* trigonal HfReSi (P31m, no. 157), neutral V_Hf, 27-atom cell, chemical potentials of the pure elements: PBEsol formation energy 5.39 eV
* tetragonal Fe2Pt3Co3 (P-4m2, no. 115), neutral Fe_Co (next to 4 Co, 4 Fe and 4 Pt), 32-atom cell, chemical potentials of the pure elements: PET-OMat-S (machine-learned potential) formation energy 0.04 eV
* monoclinic ordered In0.4Al0.6As0.2Sb0.8 (Cm, no. 8), neutral V_Sb (site 2 of 4), 30-atom cell, chemical potentials of the pure elements: PBE+D3(BJ) (remark: doubtful: it includes the strain energy of another functional's geometry) formation energy 3.14 eV
* trigonal Ti2W3CN4 (P3m1, no. 156), neutral W_Ti (site 1 of 2), 40-atom cell, chemical potentials of the pure elements: revPBE (remark: doubtful: it includes the strain energy of another functional's geometry) formation energy 1.73 eV
* monoclinic ordered Sn0.5Ge0.5O2 (P2_1/c, no. 14), neutral Ge_Sn, 24-atom cell, chemical potentials of the pure elements: SevenNet-0 (machine-learned potential) formation energy 0.95 eV
* Al4TeSeS2, neutral Se vacancy in a sheet, 32-atom cell, from the pure elements: r2SCAN formation energy 3.86 eV
* ZrAl3-type Pd3Tl, neutral H_i, supercell of 32 atoms, under palladium-rich conditions: r²SCAN+D3(BJ)-ATM (remark: doubtful: it includes the strain energy of another functional's geometry) formation energy -0.41 eV
* WC-type TaC (P-6m2), neutral Ta vacancy, 36-atom cell, Ta-rich: r²SCAN+SOC (remark: doubtful: it includes the strain energy of another functional's geometry) formation energy 3.94 eV